Calculated properties

* NH adsorbed on Ru(0001) bearing a monolayer H overlayer in fcc hollows, coverage 0.99 per nm², reacted: NH2 (with H from the surface, on Ru): vdW-DF2 (remark: not checked against measurements; other products may be lower) reaction energy for chemisorption from the gas, with reaction at the surface (negative = exothermic) -3.98 eV
* α-cristobalite SiO2(101) with 4.9 single silanols per nm², N atom (in C4H12NO3Si; bonded to 2 C and Si; accepting an H bond from O) of the adsorbed product of the step O-SiMe2(NMe2)* + O3 → O-SiMe2(NMeCH2-OOOH)* (earlier: SiMe2(NMe2)2 binds at O-H and loses NMe2 as HNMe2), coverage 0.61 per nm²: r2SCAN ΔSCF on r2SCAN+rVV10 geometries (remark: not checked against measurements; the product may have lower forms) N 1s core-electron binding energy shift (ΔCEBE) from N with 2 C and one Si as bonded neighbors in an isolated Me2Si(NMe2)2 molecule 1.09 eV, initial-state shift ΔE_init(N 1s) relative to N bonded to 2 C and Si in a free SiMe2(NMe2)2 molecule 1.84 eV, ΔE_final(N 1s) (screening part of the BE shift, vs N bonded to 2 C and Si in gas-phase SiMe2(NMe2)2) -0.75 eV
* amorphous InGaZnO4 with 6.9 OH per nm², surface O atom (bonded to H and Ga, and to Ga of the adsorbate; donating an H bond to O; level with the adsorbate-free surface's top heavy atom) beside intact adsorbed GaMe3, coverage 0.86 per nm²: r2SCAN+rVV10 (remark: one small patch, and a learned potential made the glass; the surface is metastable, as it has a lower form; at best metastable, as a reacted form is lower) oxygen–hydrogen bond length 0.98 Å, oxygen–gallium bond length 1.81 Å, O(surface)-Ga(adsorbate) bond distance 2.06 Å, hydrogen-bond distance from the donated H to the O acceptor 1.87 Å
* gas-phase dissociative electron attachment e⁻ + NiCpH → NiH⁻ + Cp: PBE0-D3(BJ)//ωB97X-D3(BJ) (remark: not checked against measurements; a ground state's spin is unsure) thermodynamic energy threshold E_thr at 0 K 2.35 eV